MgInGa intermetallic (#38) was studied in r2SCAN, where its colour CIELAB (L*) equals 94, its colour CIELAB (a*) equals 1, its colour CIELAB (b*) equals 0.00 and its colour CIELAB (C*) equals 1.

Within r2SCAN, SrZrTiIr2 intermetallic (#119) is found to have a plasma frequency of 3.08 eV, a rms Fermi velocity of 3.18 ×10⁵ m/s, a resistivity times mean free path of 18.7 ×10⁻¹⁶ Ω m², a lowest plasma frequency of 2.88 eV, a highest plasma frequency of 3.44 eV and a resistivity times mean free path along best axis of 14.7 ×10⁻¹⁶ Ω m².

Ba2Rh5B4 (barium rhodium boride) (#69) was studied in r2SCAN, where its mean Bader basin volume (Ba) equals 21.8 Å³, its mean Bader basin volume (Rh) equals 17.0 Å³ and its mean Bader basin volume (B) equals 9.3 Å³.

Within r2SCAN, BaGaAsF (#129) is found to have an absorption of a small sphere in water (400 to 700 nm) of 15 μm²/μm³ and an absorption of a small sphere in water (700 to 1350 nm) of 11 μm²/μm³.

LiScTl2 intermetallic (#123) was studied in r2SCAN, where its absorption of a small sphere in water (400 to 700 nm) equals 15 μm²/μm³ and its absorption of a small sphere in water (700 to 1350 nm) equals 4.8 μm²/μm³.

Within r2SCAN, NiCu2Al2 intermetallic (#15) is found to have a permittivity at 633 nm (ε1) of 0.70 and a permittivity at 633 nm (ε2) of 11.

Sn-119 Mossbauer data on Na3Tl3SnO8 (sodium thallium tin oxide) (#166) was studied in r2SCAN, where its isomer shift against CaSnO3 or SnO2 (Sn) equals 0.32 mm/s, its quadrupole splitting (Sn) equals -0.33 mm/s, its field gradient Vzz (Sn) equals 4.04 ×10²¹ V/m² and its field gradient's asymmetry (Sn) equals 0.00.

Within r2SCAN, TiTa3Mn8 (P3m1) is found to have a plasma frequency of 1.70 eV, a rms Fermi velocity of 1.44 ×10⁵ m/s, a resistivity times mean free path of 26.5 ×10⁻¹⁶ Ω m², a lowest plasma frequency of 1.47 eV, a highest plasma frequency of 2.09 eV and a resistivity times mean free path along best axis of 17.5 ×10⁻¹⁶ Ω m².